DFT results

1. monoclinic Li3Ba2NbN4 (Cc): MPB, on r2SCAN with the gap of HSE06 smallest distance between the centers of two waveguides for 450 nm light 507 nm
2. triclinic PbBi2MgTi2O9 (P1): MPB, on r2SCAN with the gap of HSE06 smallest distance between the centers of two waveguides for 450 nm light 589 nm